AlTi₂N₃ (space group P3̄m1) by DFT (r2SCAN) → net moment 0.05 μB/atom
MgMoO4 (space group P-1) by DFT (r2SCAN) → shear modulus 46 GPa, Young's modulus 123 GPa
Sn₃P₂ (space group R3̄m) by rev-vdW-DF2 → energy of formation -0.07 eV/atom
W₅AuBi (space group P3m1) by DFT (r2SCAN) → density 16.79 g/cm³, energy above competing phases 45 meV/atom, states at Fermi level 0.43 per eV per atom
Er₆Mn₅O₁₈ (space group P2₁/c) by r2SCAN+U (remark: 4f moments left out; the magnetic order is undecided) → largest atomic moment 3.30 μB, magnetisation 0.62 T, lead of parallel spins over the best other order 0.0 meV per magnetic atom
Cd₄NiO₅ (space group R3̄m) by r2SCAN+U → volume 12.2 Å³/atom
RuVF₆ (space group P1̄) by r2SCAN+U → energy of formation -2.52 eV/atom
SrTi₃O₄ (space group C2/m) by r2SCAN+U → largest atomic moment 0.82 μB, magnetisation 0.00 T
V₅Os₃B₁₂(101̄8) slab (space group P6̄m2) by DFT (r2SCAN) → surface energy 3.02 J/m2
KIrO4 (space group I41/amd) by DFT (r2SCAN) → density 4.48 g/cm³, energy above competing phases 146 meV/atom, cohesive energy 4.10 eV/atom
Ba₉B₆₀O₂₀ (space group C2) by DFT (r2SCAN) → bulk modulus 151 GPa
HfCrP (space group Pnma) by DFT (r2SCAN) → largest atomic moment 2.40 μB, magnetisation 0.00 T, size of the spin polarisation at Fermi level 0.00 %, lead of parallel spins over the best other order -170 meV per magnetic atom
TiNbWAu (space group P4/nmm) by DFT (r2SCAN) → volume 16.9 Å³/atom
Co₂Rh(203) slab (space group Pnma) by DFT (r2SCAN) → surface energy 2.25 J/m2
beta-cristobalite AlPO4 (space group F-43m) by hybrid DFT (HSE06) → calculated band gap 7.13 eV; vs observed: AlPO4 (phase not stated): optical gap 8.1 eV
Cs2HgO2 (space group I4/mmm) by DFT (r2SCAN) → density 5.83 g/cm³, energy above competing phases -238 meV/atom, cohesive energy 2.66 eV/atom
Sc₂SnSiSe₆ (space group P1̄) by r2SCAN+rVV10 → density 4.65 g/cm³, energy above competing phases 109 meV/atom, cohesive energy 4.42 eV/atom
Co₈B (space group Fm3̄m) by DFT (r2SCAN) → volume 10.3 Å³/atom
Ni2RhPd2 (space group R-3m) by DFT (r2SCAN) → density 10.82 g/cm³, energy above competing phases 35 meV/atom, cohesive energy 4.57 eV/atom, states at Fermi level 0.59 per eV per atom
V₅Rh₃ (space group P4̄m2), double counting: fixed, bands: pbesol, kelvin: 600 by PBEsol+DMFT at 600 K with a fixed double counting, paramagnetic → paramagnet's gap by DMFT 0.0 eV, mass enhancement by DMFT 1.30, electronic heat capacity coefficient γ by DMFT, per formula unit 38.2 mJ/(mol K²), paramagnet's largest lasting local moment along one axis by DMFT 0.29 μB, largest instantaneous local moment along one axis by DMFT 1.89 μB
Ge₂SbTe₂ (space group R3̄m) by vdW-DF3-opt2 → calculated band gap 0.00 eV
Tb2MgS4 (space group Cmc21) by TASK (remark: 4f levels left out) → calculated excess of the least direct gap over the band gap in TASK 0.43 eV
NiAuTe (space group P4/nmm) by r2SCAN+rVV10 → largest atomic moment 0.49 μB, magnetisation 0.10 T, size of the spin polarisation at Fermi level 14 %, lead of parallel spins over the best other order 8 meV per magnetic atom
AuAs3 (space group I-42d), (112) surface by r2SCAN+rVV10 → surface energy 0.43 J/m2
Ba3BiIr2O9 (space group C2/c) by DFT (r2SCAN) → density 8.45 g/cm³, energy above competing phases 7 meV/atom, cohesive energy 5.08 eV/atom
chalcopyrite ZnGeSb₂(103) slab by DFT (r2SCAN) → surface energy 0.65 J/m2
Sn₂VO₆ (space group P2₁) by r2SCAN+U+rVV10 → largest atomic moment 0.81 μB, magnetisation 0.00 T, lead of parallel spins over the best other order -2 meV per magnetic atom
Bi₂CdS₄ (space group C2/m) by r2SCAN+rVV10 → volume 24.4 Å³/atom
CrAl₄C₄(001) slab (space group P2₁/m) by DFT-PBEsol → work function 4.05 eV
pyrite-type PtP₂ by r2SCAN+rVV10 → energy given off on taking up O2 5.16 eV per molecule, mass that the first step takes up as O2 24.9 %
NbVTe₄ (space group P3̄m1) by DFT (r2SCAN) → density 6.47 g/cm³, energy above competing phases 65 meV/atom, cohesive energy 3.84 eV/atom, states at Fermi level 0.52 per eV per atom
BaPt₂O₅ (space group P6̄m2) by DFT (r2SCAN) → net moment 0.00 μB/atom